DFT results

* YSc3 (space group P63/mmc): DFT (PBEsol) near-Fermi-level density of states (DOS, window half-width ≈ 0.2 eV) 1.968 states/eV per atom
* Pd2Ta (space group I4/mmm): optB86b-vdW near-Fermi-level density of states (DOS, window half-width ≈ 0.2 eV) 0.531 states/eV per atom, average Fermi velocity 3.978 10⁵ m/s